DFT results

Task: estimate the r2SCAN+rVV10 result for TaTe<sub>5</sub> [Cmcm, orthorhombic].
Answer: bulk modulus 23 GPa

Q: What does r²SCAN give for Ca<sub>2</sub>Mg<sub>3</sub>Ni<sub>2</sub> [C2/m, monoclinic]?
A: The bulk modulus is 47 GPa.

Q: What does r²SCAN give for Co2PdPtSi2 [P4mm]?
A: The bulk modulus is 211 GPa.

Q: What does r2SCAN+U+rVV10 give for alpha-FeSO<sub>3</sub>·3H<sub>2</sub>O?
A: The bulk modulus is 39 GPa.

Q: What does r²SCAN give for LiGeNbO<sub>5</sub> [Pnma, orthorhombic]?
A: The bulk modulus is 105 GPa.

Task: estimate the r2SCAN+rVV10 result for AgZr4Se8 [R-3m].
Answer: bulk modulus 42 GPa

Q: What does r2SCAN+rVV10 give for In3Se4 [R-3m]?
A: The bulk modulus is 41 GPa.

Q: What does r²SCAN give for Sc<sub>2</sub>CoSn<sub>2</sub> [I4<sub>1</sub>/amd, tetragonal]?
A: The bulk modulus is 89 GPa.